SrHg2In2 (100) (space group I4/mmm, #139), 9.1 Å slab by DFT (PBEsol) => WF 3.74 eV
orthorhombic Ti3Sn (010), 15.6 Å slab by DFT (r2SCAN) => nearest-neighbor distance averaged over all atoms 2.803 Å, film thickness t from the outermost nuclear positions 14.12 Å, smallest interatomic separation 2.712 Å
Ta2Fe3Ga (10-10) (space group P6_3/mmc, #194), 8.3 Å slab by DFT (r2SCAN) => WF 4.37 eV
Al5NAs4 (space group Cm, #8), neutral interstitial F, 30-atom supercell, referenced to the pure elements by DFT (PBEsol) => formation energy -3.64 eV